r²SCAN+rVV10 with HSE06 band edges run on strontium hafnate (001) covered by titanium nitride (001) finished: electron barrier = 1.31 eV
r²SCAN+rVV10 with HSE06 band edges run on Pm-3m HoTl(110) on F-43m InAs(110) (remark: this method failed a lab check: a barrier's change between two metals on one substrate; 4f levels left out) finished: electron barrier = -0.51 eV, hole barrier = 0.80 eV
r²SCAN+rVV10 run on Im-3 IrSb3(110) on P-4m2 CdZnTe2(100) [zincblende (110)] finished: shortest distance across = 2.50 Å
a dielectric-dependent hybrid + spin-orbit coupling run on interface of BiY0.25Sc0.75O3 with potassium tantalate, coherently strained to (001)-oriented NdScO3 (remark: this method failed a lab check: barrier for electrons) finished: electron barrier from the first layer into the second = -0.561 eV
r²SCAN+rVV10 run on rhombohedral LaCuO2(01-12) with a hexagonal Sc5Ge3(10-10) overlayer (remark: this method failed a lab check: work of separation) finished: work of separation = 2.23 J/m²
r²SCAN+rVV10 run on tetragonal copper dialuminide (110) with a monoclinic Pt6Si5(001) overlayer finished: work of separation = 3.02 J/m², shortest distance across = 2.39 Å, contact potential = 0.50 eV
r²SCAN+rVV10 run on layered boron nitride-type boron nitride (0001) covered by silver(001) (remark: this method failed its lab check) finished: contact angle = 134 degrees
r²SCAN+rVV10 with HSE06 band edges run on tetragonal AlInAs2(100) [zincblende (110)]/tetragonal AlInP2(112) [zincblende (110)], fit 4 (remark: not checked against measurements) finished: valence offset (film less substrate) = 0.59 eV, conduction offset (film less substrate) = -0.19 eV
r²SCAN+rVV10 with HSE06 band edges run on trigonal selenium(10-10)/layered lithium niobite (0001) finished: valence offset (film less substrate) = -0.78 eV, conduction offset (film less substrate) = -1.57 eV
r²SCAN+rVV10 run on tetragonal zinc tin arsenide (100)/cubic indium arsenide (100), fit 3 (remark: not checked against measurements) finished: valence offset (film less substrate) = 0.21 eV, conduction offset (film less substrate) = 0.46 eV
r²SCAN+rVV10 run on cubic nickel monoaluminide (110) with a tetragonal titanium trialuminide (112) overlayer finished: work of separation = 2.92 J/m², shortest distance across = 2.34 Å, contact potential = -0.62 eV
r²SCAN+rVV10 run on cubic titanium carbide (100) with a zircon-type hafnium silicate (110) overlayer (remark: an idealized interface; this method failed its lab check) finished: inverse interface capacitance with frozen ions = 2.7 m²/F, added equivalent oxide thickness with frozen ions = 0.9 Å
r²SCAN with HSE06 band edges run on crystalline Ta3ZrC4 on amorphous HfO2 with 4.5 O/nm² between them (remark: a learned potential made the glass; doubtful) finished: hole barrier = 4.047 eV
r2SCAN meta-GGA run on Al substituting for Ge at the NiGe(010)/Ge(001) interface, incorporated dose: 1.55x10^14 at/cm2 (remark: the Fermi level reaches a band edge; a lone dopant may differ; an idealized interface; this method failed its lab check) finished: electron barrier = 0.37 eV, hole barrier = -0.01 eV
r²SCAN+rVV10 run on magnesium oxide (001) covered by barium(110) (remark: this method failed a lab check: a work of adhesion's change between two substrates) finished: work of separation = 0.34 J/m², work of adhesion (at most twice the metal's surface energy) = 0.34 J/m², contact angle = 99 degrees
r²SCAN+rVV10 with dielectric-dependent hybrid r²SCAN band edges run on F-43m AlAs(110) on I-42d AgInS2(110) (remark: not checked against measurements) finished: valence offset (film less substrate) = 0.54 eV, conduction offset (film less substrate) = 1.02 eV
r²SCAN+rVV10 run on bilayer CaThBr6 (remark: this method failed a lab check: normal stiffness) finished: normal stiffness = 49.9 GPa/nm
HSE06 + spin-orbit coupling run on interface of gallium arsenide with GaP0.8125As0.1875, coherently strained to (001)-oriented GaAs finished: electron barrier from the first layer into the second = 0.115 eV, hole barrier from the first layer into the second = 0.214 eV, theoretical first layer's gap = 1.304 eV, theoretical second layer's gap = 1.633 eV
r²SCAN+rVV10 run on trigonal barium zincate (01-12) with a tetragonal germanium dioxide (110) overlayer finished: work of separation = 1.71 J/m², shortest distance across = 1.78 Å, interface dipole = 2.42 eV
r²SCAN+rVV10 run on P63mc InN(11-20) on P-4m2 InGaP2(100) [zincblende (110)] finished: work of separation = 1.44 J/m², shortest distance across = 1.73 Å, interface dipole = -0.39 eV
r²SCAN with HSE06 band edges run on cobalt disilicide/zinc oxide (000-1) metal-semiconductor junction (remark: this method failed its lab check) finished: electron barrier = -0.10 eV, hole barrier = 2.60 eV
r2SCAN meta-GGA run on BeHf on a hafnium oxide substrate (remark: a learned potential made the glass; this method failed a lab check: effective work function on HfO₂) finished: effective work function = 3.513 eV
r²SCAN+rVV10 run on Cu3Au(111) on Sr-ended SrHfO3(010) (orthorhombic perovskite structure) (remark: this method failed a lab check: a work of adhesion's change between two substrates) finished: work of separation = 0.90 J/m², work of adhesion (at most twice the metal's surface energy) = 0.90 J/m², contact angle = 116 degrees
r²SCAN+rVV10 with HSE06 band edges run on bismuth oxide (010) covered by platinum(111) finished: electron barrier = 1.76 eV